Simulation summary

## perovskite RbCuF3 (I4/mcm)
r²SCAN results
crystal density: 4.907 g cm⁻³
average nearest-neighbor distance ⟨d_NN⟩: 2.104 Å
unit-cell parameter a: 5.938 Å
unit-cell parameter c: 7.908 Å
average distance from Rb to its 12 nearest neighbors: 2.918 Å
observed: a = 6.001, c = 7.894 Å (tetragonal distorted perovskite)

## Sr3LiAu2Sn3 (R32)
r²SCAN results
crystal density: 6.885 g cm⁻³
average nearest-neighbor distance ⟨d_NN⟩: 3.022 Å
unit-cell parameter a: 8.473 Å
unit-cell parameter c: 11.87 Å
average distance from Li to its 3 nearest neighbors: 2.820 Å
average distance from Au to its 3 nearest neighbors: 2.827 Å

## CdZn5Se4TeS (P3)
PBEsol results
crystal density: 5.371 g cm⁻³
average nearest-neighbor distance ⟨d_NN⟩: 2.427 Å
unit-cell parameter a: 7.011 Å
unit-cell parameter c: 6.644 Å
average distance from Te to its 4 nearest neighbors: 2.622 Å
average distance from S to its 4 nearest neighbors: 2.342 Å

## MnCoPdAu6 (Cm)
r²SCAN results
crystal density: 15.77 g cm⁻³
average nearest-neighbor distance ⟨d_NN⟩: 2.796 Å
unit-cell parameter a: 8.949 Å
b: 4.031 Å
unit-cell parameter c: 8.571 Å
β angle of the conventional unit cell: 107.3 °

## Tl2InWO3F3 (R3)
r²SCAN results
crystal density: 7.128 g cm⁻³
average nearest-neighbor distance ⟨d_NN⟩: 2.149 Å
unit-cell parameter a: 6.211 Å
unit-cell parameter c: 17.00 Å
average distance from Tl to its 6 nearest neighbors: 2.831 Å
average distance from In to its 6 nearest neighbors: 2.734 Å

## YCo3Ir2 (P6/mmm)
PBEsol results
crystal density: 12.22 g cm⁻³
average nearest-neighbor distance ⟨d_NN⟩: 2.562 Å
unit-cell parameter a: 4.988 Å
unit-cell parameter c: 4.100 Å
average distance from Co to its 6 nearest neighbors: 2.498 Å
average distance from Ir to its 6 nearest neighbors: 2.505 Å

## Ga2SiSe (I-42d)
r²SCAN results
crystal density: 4.419 g cm⁻³
average nearest-neighbor distance ⟨d_NN⟩: 2.428 Å
unit-cell parameter a: 5.680 Å
unit-cell parameter c: 11.48 Å
average distance from Si to its 4 nearest neighbors: 2.384 Å

## Zn4CdS3Se2 (Immm)
r²SCAN results
crystal density: 5.757 g cm⁻³
average nearest-neighbor distance ⟨d_NN⟩: 2.564 Å
unit-cell parameter a: 3.694 Å
b: 5.277 Å
unit-cell parameter c: 18.58 Å
average distance from Cd to its 6 nearest neighbors: 2.675 Å

## Cs2ThI2Br4 (I4/mmm)
HSE06 results
crystal density: 4.321 g cm⁻³
average nearest-neighbor distance ⟨d_NN⟩: 3.175 Å
unit-cell parameter a: 8.290 Å
unit-cell parameter c: 11.98 Å
mean I NN distance: 3.086 Å
mean Br NN distance: 2.822 Å

## Fe2Pt3Ni4 (C2/m)
r²SCAN results
crystal density: 13.60 g cm⁻³
average nearest-neighbor distance ⟨d_NN⟩: 2.558 Å
unit-cell parameter a: 11.25 Å
b: 3.654 Å
unit-cell parameter c: 5.854 Å
β angle of the conventional unit cell: 109.1 °

## Cd4Zn2Se3STe2 (Cm)
PBEsol results
crystal density: 5.545 g cm⁻³
average nearest-neighbor distance ⟨d_NN⟩: 2.565 Å
unit-cell parameter a: 22.39 Å
b: 4.252 Å
unit-cell parameter c: 7.357 Å
β angle of the conventional unit cell: 109.1 °

## Hg2MgZnSe4 (I-4)
PBEsol results
crystal density: 6.331 g cm⁻³
average nearest-neighbor distance ⟨d_NN⟩: 2.515 Å
unit-cell parameter a: 5.952 Å
unit-cell parameter c: 11.95 Å
average distance from Zn to its 4 nearest neighbors: 2.447 Å
average distance from Mg to its 4 nearest neighbors: 2.569 Å

## Ca2ZrSnP2N2 (P2/m)
r²SCAN results
crystal density: 4.372 g cm⁻³
average nearest-neighbor distance ⟨d_NN⟩: 2.495 Å
unit-cell parameter a: 6.510 Å
b: 3.579 Å
unit-cell parameter c: 6.619 Å
β angle of the conventional unit cell: 110.6 °

## TaNbSn3S7Se3 (Cm)
r²SCAN+D3(BJ) results
crystal density: 5.104 g cm⁻³
average nearest-neighbor distance ⟨d_NN⟩: 2.517 Å
unit-cell parameter a: 13.56 Å
b: 3.608 Å
unit-cell parameter c: 14.54 Å
β angle of the conventional unit cell: 93.46 °

## beta-Sn3N4
HSE06 results
crystal density: 5.920 g cm⁻³
average nearest-neighbor distance ⟨d_NN⟩: 2.024 Å
unit-cell parameter a: 8.829 Å
unit-cell parameter c: 3.425 Å
average distance from Sn to its 4 nearest neighbors: 2.032 Å
observed: Sn3N4 (γ, spinel, Fd-3m): density 7.42 g/cm³

## Pd2SiGeSe6 (Cm)
r²SCAN+rVV10 results
crystal density: 5.395 g cm⁻³
average nearest-neighbor distance ⟨d_NN⟩: 2.356 Å
unit-cell parameter a: 14.69 Å
b: 3.610 Å
unit-cell parameter c: 9.491 Å
β angle of the conventional unit cell: 105.6 °

## Cs4Co2SeS3F2 (Cm)
HSE06 results
crystal density: 5.262 g cm⁻³
average nearest-neighbor distance ⟨d_NN⟩: 2.637 Å
unit-cell parameter a: 23.77 Å
b: 3.705 Å
unit-cell parameter c: 6.415 Å
β angle of the conventional unit cell: 105.5 °

## Mg4RhAu (P2/m)
r²SCAN results
crystal density: 6.228 g cm⁻³
average nearest-neighbor distance ⟨d_NN⟩: 2.732 Å
average distance from Rh to its 8 nearest neighbors: 2.737 Å
average distance from Au to its 8 nearest neighbors: 2.737 Å

## La8Pt2Se2Te3S (C2/m)
r²SCAN results
crystal density: 7.031 g cm⁻³
average nearest-neighbor distance ⟨d_NN⟩: 3.035 Å
unit-cell parameter a: 12.45 Å
b: 12.65 Å
unit-cell parameter c: 8.648 Å
β angle of the conventional unit cell: 134.0 °

## BaSr3Se3Te (Immm)
HSE06 results
crystal density: 4.646 g cm⁻³
average nearest-neighbor distance ⟨d_NN⟩: 3.156 Å
unit-cell parameter a: 6.480 Å
b: 6.546 Å
unit-cell parameter c: 12.89 Å
average distance from Ba to its 6 nearest neighbors: 3.271 Å

## ZnPb3Se4 (Pm-3m)
r²SCAN results
crystal density: 7.658 g cm⁻³
average nearest-neighbor distance ⟨d_NN⟩: 3.007 Å
unit-cell parameter a: 6.013 Å
average distance from Pb to its 6 nearest neighbors: 3.007 Å
average distance from Zn to its 6 nearest neighbors: 3.007 Å

## YScRh2Te2 (P-4m2)
HSE06 results
crystal density: 7.653 g cm⁻³
average nearest-neighbor distance ⟨d_NN⟩: 2.743 Å
average distance from Sc to its 4 nearest neighbors: 2.714 Å
average distance from Y to its 4 nearest neighbors: 2.801 Å

## TaTe2Se2 (Pma2)
r²SCAN results
crystal density: 7.417 g cm⁻³
average nearest-neighbor distance ⟨d_NN⟩: 2.725 Å
unit-cell parameter a: 6.668 Å
b: 6.309 Å
unit-cell parameter c: 6.323 Å
average distance from Te to its 5 nearest neighbors: 2.980 Å

## Ta5Nb3Ru (Imm2)
r²SCAN results
crystal density: 13.57 g cm⁻³
average nearest-neighbor distance ⟨d_NN⟩: 2.802 Å
unit-cell parameter a: 3.268 Å
b: 9.814 Å
unit-cell parameter c: 9.800 Å
average distance from Ta to its 8 nearest neighbors: 2.838 Å